Simulation summary

the reaction SiHCl3* → SiCl3* + H* on Si-terminated tetragonal WSi2(112) by RPBE//rev-vdW-DF2 -> transition-state level on the energy profile, with the gas-phase reactant as zero 0.86 eV
trigonal yttrium oxyfluoride, Ti(i) center by G₀W₀@r²SCAN + r²SCAN relaxation energies (remark: a lower state may be missing; less sure for a partly filled d or f shell; an unsure finite-size correction; a charge may not be stable; the host's gap may be too narrow; not converged with the cell's size; not checked against measurements) -> trap level E_t − E_v (+4/+3) 2.44 eV
TiSi2 (space group Cmcm), off-center O on Ti's site by DFT-PBEsol (remark: not checked against measurements) -> formation energy above that of the most favorable O site, at the Ti-rich extreme where the formation energy of a native defect falls to zero 2.41 eV, formation energy above that of the most favorable O site, at the Si-rich extreme where the formation energy of a native defect falls to zero 0.00 eV, ΔE_f relative to the most stable O site (midpoint chemical potentials) 0.52 eV
VN (vanadium nitride) (space group P-6m2, hexagonal) by DFT-r2SCAN -> E_form -1.4 eV/atom; vs experiment: VN (Fm-3m): formation enthalpy -220 kJ/mol, or -1.14 eV/atom
gaseous InMe3(OMe2), name: (dimethyl ether)trimethylindium by ωB97M-V//ωB97X-D3(BJ) (remark: the ion is at best metastable) -> weight of In-centered 5p orbitals in the fragmented anion's excess-electron orbital 56 %, weight of In-centered 5s orbitals in the fragmented anion's excess-electron orbital 18 %, weight of C-centered 2p orbitals in the fragmented anion's excess-electron orbital 9 %, weight of H-centered 1s orbitals in the fragmented anion's excess-electron orbital 7 %, contribution from outside the free atoms' occupied shells to the added electron's orbital in the fragmented anion 7 %, rms radius of the added electron's orbital after fragmentation of the anion 2.4 Å
vacuum-separated HfO2 (001) slab containing 6 cation planes and constructed from the non-centrosymmetric orthorhombic structure (space group Pca2_1), polar axis c, 1×2 cell, with 2 × (OH⁻ added on the positive face and H⁺ added on the negative face), doped with 2 Sm for Hf and 1 O vacancy per 52 Å² cell, dopants in the outermost cation layer at the polarization's positive face by PBEsol on r²SCAN+rVV10 geometries (remark: not checked against measurements; includes a lasting rearrangement of the host) -> solution energy (taking up bixbyite Sm2O3 and giving off monoclinic HfO2) -0.476 eV per Sm
amorphous SiO2 with 4.1 OH per nm², reaction Mo(C6H6)2 → Mo(C6H6)* + C6H6, 1.45 nm² cell, gas at 10 Pa by transition-state theory on optB88-vdW//r²SCAN+rVV10 (remark: r2SCAN+rVV10 missed its lab check on sticking probabilities; a lower path may exist; a structure isn't fully relaxed; one patch of a glass that a learned potential made; the adsorbed product is no minimum; the products lie above the transition state; the slab has a lower form; with estimated vibrations) -> log10(net TOF / s⁻¹) at 150 °C, without competing reactions -21.1, log10(net TOF / s⁻¹) at 250 °C, without competing reactions -16.1, log10(net TOF / s⁻¹) at 350 °C, without competing reactions -13.1, log10(net TOF / s⁻¹) at 450 °C, without competing reactions -10.8
CH3CH(CH3)NC(CH3)N* → CH3C(CH3)NC(CH3)N* + H* on Al/Ni-terminated NiAl(110) by harmonic transition-state theory on r²SCAN+rVV10//rev-vdW-DF2 (remark: the same calculation in rev-vdW-DF2 missed its lab check on barriers) -> 200 °C forward rate constant, log10(k/s⁻¹) 3.7, 300 °C forward rate constant, log10(k/s⁻¹) 5.2, 400 °C forward rate constant, log10(k/s⁻¹) 6.3, log10(k_rev/s⁻¹) at 300 °C, per site at unit coverages 8.6
2H-tungsten diselenide (space group P63/mmc, hexagonal), Zn(W) center by G₀W₀@r²SCAN + r²SCAN+rVV10 relaxation energies (remark: not converged with the cell's size; not checked against measurements) -> trap level E_t − E_v (0/-1) 0.34 eV
NiO (nickel oxide) (space group R-3m, rhombohedral) by rev-vdW-DF2 (remark: open d shells are described poorly without a U) -> nearest-neighbor Ni-Ni distance 2.936 Å, d_min(Ni-O) 2.082 Å, nearest-neighbor O-O distance 2.936 Å
In-Ga-Zn oxide (amorphous, 10:1:1 metal atomic ratio), O atom (bonded to 4 In; to 3 In without the defect; 3.42 Å from the defect) at an O vacancy holding one H (charge -1; as H on metal; the missing O was bonded to 2 In and 1 Ga; nearest metals Ga at 2.0 Å, In at 2.7 Å, In at 3.0 Å, In at 3.1 Å and In at 3.4 Å) by LAK on r²SCAN geometries (remark: such values missed their lab check; a learned potential made the glass; it may ionize in a larger cell; metals trap two of the electrons, and in HSE06 such forms are almost never as stable as charge +1; includes a lasting rearrangement of the glass) -> ¹⁷O quadrupolar coupling constant C_Q 2.38 MHz
diamond-cubic Ge (space group Fd-3m), Se on Ge's site, net spin 0 μB at charge +2 and 1 μB at charge +1 by DFT-HSE06 (remark: such values missed their lab check) -> energy released on relaxing charge state +2 from the equilibrium geometry of charge state +1 to its own 0.02 eV, Huang–Rhys factor on the q = +2 potential energy surface, starting from the q = +1 structure 1.2, effective vibrational energy ħΩ of the charge +2 state along the +2/+1 configuration coordinate 20 meV, energy released on relaxing charge state +1 from the equilibrium geometry of charge state +2 to its own 0.02 eV, Huang–Rhys factor on the q = +1 potential energy surface, starting from the q = +2 structure 1.2, effective vibrational energy ħΩ of the charge +1 state along the +2/+1 configuration coordinate 20 meV
gas-phase reaction Al(EtCp) → AlH + cyclo[C(CHCH3)CHCHCHCH] by ωB97M-V//PBE0-D3(BJ) (remark: not checked against measurements) -> enthalpy change for the reaction at 298 K 294.9 kJ mol⁻¹
WO3 (tungsten trioxide) (space group P21/c, monoclinic), K(i) center by DFT-r2SCAN -> QTAIM charge of the K atom with the defect in the +1 charge state 0.82 e
SrTiO3 in the perovskite structure with 1 La and 1 Al substituting for Sr and Ti, respectively, per 4 f.u., lowest arrangement found, (111) film at +2% biaxial strain, space group P1, pseudocubic axes a ≤ b ≤ c by DFT (LDA) (remark: not checked against measurements; functionals disagree on how polar it is; for one orientation of the dopants; omits the quantum motion that keeps real SrTiO3 non-polar; includes local shifts around the defects) -> mean Ti polar displacement along the a axis 0.001 Å, average polar displacement of Ti along b 0.020 Å, site-averaged Ti polar displacement δ_c 0.005 Å
dissociation step *CCHCHCO → *CHCHC + *CO on the (211) facet of Ir by RPBE//rev-vdW-DF2 -> forward barrier E_a,fwd, referenced to the adsorbed reactant 0.43 eV